DFT results

SnSi3 [Fmm2], -1.5% biaxial strain parallel to (010) by GFN1-xTB (tight binding) → energy relative to the unstrained cell 3.846 meV/atom, mean in-plane stress, positive in tension -1.615 GPa
Y2GaAlN4 [P3m1], pressurized to 3 GPa by HSE06 → calculated band gap 2.27 eV